DFT results

Compound & Space group & Case & Theory & Theoretical band-gap energy [eV] \\
\hline
monoclinic Cd3ZnS2Te2 & No. 6 & - & WC & 0.24 \\
tungsten disulfide & - & free-standing 2D crystal, parallel-stacked bilayer, S on top of W & DFT-LDA & 1.36 \\
CoMn & P-6m2 & - & GGA-PBE & 0.00 \\
trigonal SnGeS3Se & No. 156 & 1/1 SL & GGA-PBE & 0.00 \\